Q: What does r²SCAN give for a Mn dopant on a Ta site in Al1 C1 Ta2 [P63/mmc] (remark: not checked against measurements)?
A: The solution energy of Mn relative to bulk Mn and bulk Ta is 1.20 eV.

Task: estimate the GGA-PBEsol result for randomly distributed substitutional Ti on Mo sites in Mo [Im-3m] (6.0 defects per 100 lattice sites).
Answer: N(EF) 0.53 states/(eV atom)

Q: What does r2SCAN+rVV10 give for SiHCl3 on hydroxylated rutile SnO2 (110) with 4.7 on-top OH and 4.7 bridging OH groups per nm² (molecular adsorbate, areal density 0.78 nm⁻²)?
A: The net Bader charge of the adsorbate is 0.00 e and the change in vacuum level on adsorption is 0.23 eV.

Q: What does PBEsol ΔSCF on r2SCAN+rVV10 geometries give for an O atom (in H3OSi; bonded to H and Si, and to Hf of the surface) of the adsorbed product of the step O-SiH2(NHtBu)* + H2O → O-SiH2(OH)* + tBuNH2 (earlier: SiH2(NHtBu)2 binds at O-H and loses NHtBu as tBuNH2) on hydroxylated monoclinic HfO2(-111) surface (2.3 terminal OH/nm², 2.3 bridging OH/nm²) (adsorption density 0.76 nm⁻²) (remark: not checked against measurements; the product may have lower forms)?
A: The ΔBE(O 1s) vs. gas-phase H2O (reference O bonded to 2 H) is -2.00 eV.

Task: estimate the RPBE//rev-vdW-DF2 result for the H adatom on Si-terminated tetragonal WSi2(112) at an initial Cl coverage of 9.6 nm⁻² (surface cell area 1.24 nm²) (remark: the same calculation in rev-vdW-DF2 missed its lab check on clean surfaces; the surface itself rearranges; the layer rearranges into a lower form than its reference; the search may have missed a lower arrangement of the layer; may include a further rebuilding of the surface).
Answer: formation energy with H2(g) as the reference state 0.04 eV and change in adsorbate binding energy from the clean surface (positive = weakened, negative = strengthened) 0.56 eV

Q: What does LAK on r2SCAN geometries give for an O atom (bonded to 4 Ga at 1.82 to 2.24 Å) in amorphous Ga-Zn oxide (Ga:Zn = 2:1) (defect-free, quenched sample 5) (remark: such values missed their lab check; a learned potential made the glass)?
A: The C_Q(¹⁷O) is 3.02 MHz.

Task: estimate the r2SCAN-D4/SMD//B3LYP-D4 result for the reaction of HCl with GaCl2(H2O)–PH2 (model compound for GaP) that cleaves the Ga–P linkage in aqueous solution (3 more waters included explicitly, 1 mol dm⁻³ etchant with its components already associated, metal first takes up the new ligand) (remark: this method missed its lab check; the vibrations don't confirm a saddle; includes the metal's uptake of water; the metal may hold too few waters).
Answer: relative free energy of TS2 at 25 °C (Ga-Cl bond formation, separated reactants taken as zero) 13.9 kJ mol⁻¹

Task: estimate the r2SCAN ΔSCF on r2SCAN+rVV10 geometries result for an N atom (bonded to H and 2 C, and to Si of the surface) of intact adsorbed pyrrole on clean NiSi(010) (Pnma setting, b the shortest axis) (adsorption density 0.89 nm⁻²) (remark: not checked against measurements; the thin slab distorts; the surface is metastable, as it has a lower form).
Answer: core-level N 1s binding-energy shift (relative to N bonded to H and 2 C in gaseous pyrrole, after adding the adsorbate-free surface's work function) -0.88 eV, initial-state part of the N 1s shift (relative to N bonded to H and 2 C in gaseous pyrrole, after adding the adsorbate-free surface's work function) 2.05 eV and final-state (screening) part of the N 1s shift (relative to N bonded to H and 2 C in gaseous pyrrole, after adding the adsorbate-free surface's work function) -2.93 eV

Q: What does PBEsol + harmonic transition-state theory on rescaled r2SCAN geometries and vibrations give for S_{i} diffusion in Ir1 O2 [P42/mnm] (S on the O site with that O atom displaced, slowest direction, in the (001) plane) (remark: not checked against measurements; most of the impurity would be trapped at vacancies, so a measured diffusivity would be lower)?
A: The log₁₀[D(100 °C)/(m² s⁻¹)] is -36.5, the log₁₀[D(400 °C)/(m² s⁻¹)] is -22.9, the log₁₀[D(800 °C)/(m² s⁻¹)] is -16.5, the diffusion activation energy Q (from the slope of the Arrhenius plot at 400 °C) is 2.27 eV and the base-10 logarithm of the Arrhenius prefactor for diffusion in m²/s at 400 °C is -5.9.

Q: What does r2SCAN+rVV10 give for the reaction H2O(g) → O(surface) + H2(g) on Ge(100)-(2×1), with one Cl on each dimer atom, after adsorbing 1.6 O per nm² (1.28 nm² cell) (remark: this method missed its lab check on metals; a rebuilt layer, which a real surface needn't reach)?
A: The coverage-averaged reaction energy, 0 → this coverage is -0.13 eV.

Task: estimate the optB88-vdW//rev-vdW-DF2 result for CH3CH(CH3)OH on the Ru(0001) surface at a 2,3-dimethyl-1,3-butadiene precoverage of 1.3 molecules nm⁻² (1.59 nm² cell, dmbd: 2,3-dimethylbutadiene) (remark: the same calculation in rev-vdW-DF2 missed its lab check on clean surfaces; the clean surface's cell may differ in width).
Answer: change in adsorbate binding energy from the clean surface (positive = weakened, negative = strengthened) 0.13 eV

Q: What does LAK on r2SCAN geometries give for InP (F-43m) with Pb on 3.12% of the In sites (6.1×10²⁰ cm⁻³) (periodic array of neutral dopants, at the undoped r2SCAN+rVV10 lattice, no spin-orbit coupling) (remark: not checked against measurements; its carriers are neither clearly free nor bound)?
A: The ΔEV on doping (host-core aligned) is -0.005 eV, the spectral weight retained by the valence band edge is 99 %, the Pb contribution to the valence band maximum is 0.7 % and the Ev(minority spin) − Ev(majority spin) is 0.024 eV.

Q: What does r²SCAN give for a Ga atom (with a share of the trapped electrons; neighbours O at 1.88, 1.90 and 2.01 Å; nearest metal Ga at 2.64 Å; 1.57 Å from the defect) at an O vacancy (charge 0; the missing O was bonded to 1 In and 2 Ga; nearest metals Ga at 1.6 Å, Ga at 1.6 Å, In at 2.3 Å, Ga at 3.5 Å and Ga at 3.8 Å) in a-InGaZnO (In:Ga:Zn = 2:3:1) (remark: a learned potential made the glass)?
A: The number of s electrons gained within the atom's sphere on introducing the defect is 0.09.

Q: What does r2SCAN ΔSCF give for a Hf atom (bonded to 5 O at 2.03 to 2.27 Å and 1 N at 2.05 Å; bonded to the added N; 3.0 Å into the monoclinic HfO2(010) from the electrode's outer plane) at N on O's site (1.5 Å into the monoclinic HfO2(010) from the electrode's outer plane) in a stack of m-HfO2(010) with TiN(001) top and bottom electrodes and 7.5 additional O atoms per nm² (remark: atoms' shifts narrowly missed their lab check; one small model of the interface; includes a wider rearrangement of the stack; the oxide's binding energies are probably too high)?
A: The Hf 4f binding-energy shift from gaseous HfF4 (Fermi-level reference for the solid, vacuum-level reference for the gas) is -9.13 eV.

Task: estimate the r2SCAN molecular dynamics result for one impact of a neutral 25 eV He atom on Br/Si(100)-(2×1) (two Br per dimer, one on each atom) (normal incidence, aimed 0.1 Å from the highest Si atom, on a line passing 0.77 Å from an Br 2.1 Å above the top and 0.10 Å from an Si at the top, slab at 0 K, depths below the host's highest atom, negative above it) (remark: one trajectory, not a mean).
Answer: nearest-neighbor distance of the projectile at t = 0.4 fs 3.07 angstrom, nearest-neighbor distance of the projectile at t = 2.2 fs 2.45 angstrom, nearest-neighbor distance of the projectile at t = 4.1 fs 1.85 angstrom, nearest-neighbor distance of the projectile at t = 6.2 fs 1.32 angstrom, nearest-neighbor distance of the projectile at t = 7.7 fs 1.14 angstrom and nearest-neighbor distance of the projectile at t = 8.8 fs 1.20 angstrom

Task: estimate the HSE result for an As vacancy near the interface of Al2O3 on As-terminated In0.5Ga0.5As(001) (9.7 Å into the In0.5Ga0.5As from interface 1, the upper As-terminated (001) face of In0.5Ga0.5As against Al2O3, at a site bonded to 2 Ga + 2 In) (remark: one site in one model; one charge is only metastable; not converged with the cell's size; this method missed its lab check; includes rebonding).
Answer: mass-weighted structural difference between the equilibrium geometries in charge states +1 and -1 11.9 amu^½ Å